At the PBEsol on HSE06 geometries level, the point defect Ni_Hf in monoclinic hafnium(IV) oxide (charge -1, spin 1/2, about C1 symmetry, nucleus: O with 3 Hf at 2.09 to 2.20 Å and 1 Ni at 2.16 Å, 2.16 Å from the atom with the most spin) (remark: the ground state is unsure) shows a ¹⁷O Fermi contact term of -46.2 MHz, an anisotropic ¹⁷O hyperfine coupling constant b (A∥ = a + 2b) of -12.8 MHz, an eQV_zz/h at the ¹⁷O nucleus of -2.05 MHz and a local spin population from Voronoi analysis of 0.081 electrons. According to hybrid DFT (HSE06), the (B_Si + As_Si) complex in alpha-quartz silicon(IV) oxide (charge -1, spin 1/2, about C1 symmetry, nucleus: O with 1 Si at 1.61 Å and 1 As at 1.75 Å, 1.75 Å from the atom with the most spin) (remark: this charge is never the stable one) has a ¹⁷O Fermi contact term of -24.1 MHz, an anisotropic ¹⁷O hyperfine coupling constant b (A∥ = a + 2b) of -7.22 MHz, an eQV_zz/h at the ¹⁷O nucleus of -7.60 MHz, a nuclear quadrupole coupling asymmetry η of 0.45, a local spin population from Voronoi analysis of 0.039 electrons and a spin-up minus spin-down s occupation in the atom's PAW sphere of 0.003 electrons.